Simulation summary

WRe2C (space group P63/mmc) by r²SCAN → compression modulus 375 GPa
Ra₆YAcB₆O₁₈ (space group R3̄) by PBE0 → E_form -2.92 eV/atom
L12 Ni₃Fe by phonons alone in PBEsol, with the spins held in order, at 300 K → phonon contribution to the electrical resistivity at 300 K 2.05 μΩ·cm, phonon-limited electron mean free path at 300 K 66.3 nm
Zn₂CsAs₂ (space group I4/mmm) by r²SCAN → V/N 25.7 Å³/atom
ScCoGe (space group P-62m) by r²SCAN (remark: the magnetic order is undecided) → largest atomic magnetic moment 1.51 μB, net magnetization 0.09 T, unsigned degree of spin polarisation at EF 2 %, energy of the lowest non-ferromagnetic order relative to the ferromagnetic state -35 meV per magnetic atom
Ba2GaTaO6 (space group Fm-3m) by HSE → E_form -2.83 eV/atom
PtNiFe₂ (space group P4/mmm) by r²SCAN → largest atomic magnetic moment 3.13 μB, net magnetization 1.65 T, unsigned degree of spin polarisation at EF 51 %, energy of the lowest non-ferromagnetic order relative to the ferromagnetic state 103 meV per magnetic atom [measured: PtNiFe2 (L1_0, P4/mmm): saturation magnetisation 1.66 T (film on MgO, nominal 25 at.% Ni, SQUID magnetometry)]
BeCaB₂O₅ (space group C2) by r²SCAN → ρ_calc 2.85 g/cm^3, formation energy with respect to competing phases 80 meV/atom, cohesive energy 6.44 eV/atom
FeSbTe (space group P2₁/c) by r²SCAN → net spin moment 0.00 μB/atom
AlSi3C3N (space group R3m) by an optimally tuned hybrid (PBE-based) → calculated direct–fundamental bandgap difference (optimally tuned hybrid functional) 1.12 eV, tuned SR EXX fraction 25.2 %, spatial spread of the Wannier orbital on which the hybrid functional is tuned 1.90 Å²
Nb₂LiO₄ (space group P3̄m1) by r²SCAN → root-mean-square Fermi speed ⟨v_F²⟩^(1/2) 2.86 10⁵ m/s
Au₇Pd₅ (space group P2/m) by r²SCAN → ρ_calc 16.13 g/cm^3, cohesive energy 3.81 eV/atom, D(EF) 0.304 per eV per atom
Sn₃As₂ (space group R3̄m) by optB86b-vdW → ρ_calc 6.52 g/cm^3, formation energy with respect to competing phases 9 meV/atom, D(EF) 0.31 per eV per atom
A15 IrMo₃ by r²SCAN → ρ_calc 13.01 g/cm^3, cohesive energy 6.10 eV/atom, D(EF) 1.099 per eV per atom
Al₅Zn₃SiSb₃Te₄ (space group Pm) by r²SCAN+rVV10 → V/N 28.0 Å³/atom
ZnBe₂As₂ (space group P4̄2₁m) by r²SCANh → calculated VBM–CBM gap 1.00 eV
Co₂Ti₉Mg₂I₅ (space group P4̄m2) by r²SCAN → V/N 25.9 Å³/atom
OsPt₂O₄ (space group C2/m) by a learned potential, on a structure that the potential relaxed and DFT didn't → V_MLIP (MLIP-relaxed geometry, not DFT-relaxed) 11.95 Å³/atom, MLIP formation energy (MLIP-relaxed structure, no DFT relaxation) -0.557 eV/atom, ML-potential decomposition energy (negative if stable, structure relaxed by the potential and not by DFT) 120 meV/atom
ordered Zr₀.₅Ti₀.₅N (space group R3̄m) by r²SCAN → calculated VBM–CBM gap 0.00 eV
BSe (space group P3̄m1), carriers: electrons by a thermal average over PBEsol's bands (fitted to HSE06's) → conduction-band conductivity mass m*σ based on HSE06 band energies 0.362 mₑ
ordered Hf₀.₅Ti₂.₅B₂N₂ (space group R3̄m) by r²SCAN → net spin moment 0.00 μB/atom
In₄Te₂Se₃ (space group P3̄m1) by rev-vdW-DF2 → V/N 27.5 Å³/atom
BaCa2Sn3Te3O18 (space group P312) by r²SCAN → ρ_calc 5.38 g/cm^3, formation energy with respect to competing phases 0 meV/atom, cohesive energy 4.68 eV/atom
Al₅Mn₁₃Cu₆Te₂₄ (space group C222) by a learned potential, quasi-harmonic to first order, on a structure that the potential relaxed and DFT didn't → average linear thermal expansion coefficient at 300 K (machine-learning potential) 5.7 ×10⁻⁶ K⁻¹, average linear CTE (300–1000 K, MLIP) 6.2 ×10⁻⁶ K⁻¹, average Grüneisen parameter at 300 K from a machine-learning potential 0.61, constant-volume temperature derivative of pressure at 300 K from a machine-learned force field 0.82 MPa/K, axial thermal expansivity along a at T = 300 K using a machine-learned force field 9.1 ×10⁻⁶ K⁻¹, coefficient of thermal expansion in the b direction at 300 K calculated with a machine learning interatomic potential 7.1 ×10⁻⁶ K⁻¹